Cu2CdSiTeS3 (space group Cm) was studied in MACE-MPA-0+D3(BJ) (machine-learned potential), where its bulk modulus equals 69 GPa.
ordered LiTa0.5Nb0.5Se3 (space group R3) was studied in PBEsol, where its bulk modulus equals 49 GPa.
BaBi2O6 (space group P-31m) was studied in PBEsol, where its bulk modulus equals 75 GPa.
Al2TeSe4 (space group I4/m) was studied in LDA, where its bulk modulus equals 36 GPa.
Ba2Cu3AgO4 (space group C2/m) was studied in PBEsol, where its bulk modulus equals 73 GPa.
Within PBEsol, LiNiTe2 (space group R-3m) is found to have a bulk modulus of 44 GPa.
Within PBEsol, stannite-type Ag2ZnGeS4 is found to have a bulk modulus of 70 GPa.
AlB2P2Sb (space group P3m1) was studied in PET-MAD-S 1.6 (machine-learned potential), where its bulk modulus equals 101 GPa.
Within HSE06, Zr4PdHg (space group P4/mmm) is found to have a bulk modulus of 119 GPa.
ZrRh2Pd (space group P4/mmm) was studied in PBEsol, where its bulk modulus equals 223 GPa.
Hf2NiSi2 (space group Immm) was studied in PBEsol, where its bulk modulus equals 175 GPa.
Within SevenNet-l3i5 (machine-learned potential), Sr2Pd (space group I4/mmm) is found to have a bulk modulus of 28 GPa.